First-principles data

With DFT (r2SCAN), we obtain for a Fe dopant on a Ge site in orthorhombic SnGeO4 (Cmmm) (1 in 8) an a-axis lattice constant of 6.412 Å, a cell length b of 6.537 Å, a c of 3.059 Å, an average bond length at the dopant site (6 nearest neighbors) of 1.952 Å and a change in cell volume per atom of 0.157 %.

Calculations on orthorhombic Sc5Ga2Te (Fmmm) with DFT (PBEsol) yield an a-axis lattice constant of 10.36 Å, a cell length b of 10.37 Å and a c of 12.34 Å.

With hybrid DFT (HSE06), we obtain for Al substituting for Ge in NaGeSbO5 (C2/c) (1 in 6) (remark: doubtful: it includes the strain energy of another functional's geometry) a substitution energy of -0.29 eV.

Calculations on the (001) surface of LaCo4B4 (P42/n) (5.6 Å film) with MS-PBEl (remark: doubtful: it includes the strain energy of another functional's geometry) yield a specific surface energy of 2.62 J m-2.